Simulation summary

## Mo<sub>6</sub>Fe<sub>3</sub>RhN<sub>2</sub> (space group P2<sub>1</sub>)
r2SCAN meta-GGA results
shortest Mo–N bond length: 2.08 Å
shortest Fe–Fe distance: 2.45 Å
shortest Fe–Rh bond length: 2.52 Å

## Ag<sub>3</sub>In (space group I4/mmm)
r2SCAN meta-GGA results
shortest Ag–Ag distance: 2.96 Å
shortest Ag–In bond length: 2.96 Å

## Ca<sub>2</sub>Y<sub>5</sub>Fe<sub>2</sub> (space group Cmce)
r2SCAN meta-GGA results
shortest Fe–Fe distance: 2.24 Å
shortest Y–Fe bond length: 3.00 Å
shortest Ca–Ca distance: 3.75 Å

## RhAgZn2 (space group P4/mmm)
r2SCAN meta-GGA results
shortest Rh–Zn bond length: 2.57 Å
shortest Ag–Zn bond length: 2.75 Å

## Cu<sub>2</sub>PdGe (space group Fmmm)
r2SCAN meta-GGA results
shortest Cu–Ge bond length: 2.50 Å
shortest Pd–Ge bond length: 2.55 Å
shortest Cu–Cu distance: 2.60 Å

## Y<sub>2</sub>TiSi<sub>2</sub> (space group P4/mbm)
r2SCAN meta-GGA results
shortest Si–Si distance: 2.42 Å
shortest Ti–Si bond length: 2.82 Å
shortest Y–Si bond length: 2.91 Å

## NaTlTcBr<sub>6</sub> (space group P-31c)
r²SCAN+rVV10 results
shortest Tc–Br bond length: 2.52 Å
shortest Na–Br bond length: 2.91 Å
shortest Tl–Br bond length: 3.21 Å

## Ti<sub>2</sub>ZnSn (space group I4/mmm)
r2SCAN meta-GGA results
shortest Ti–Ti distance: 2.87 Å
shortest Zn–Sn bond length: 2.87 Å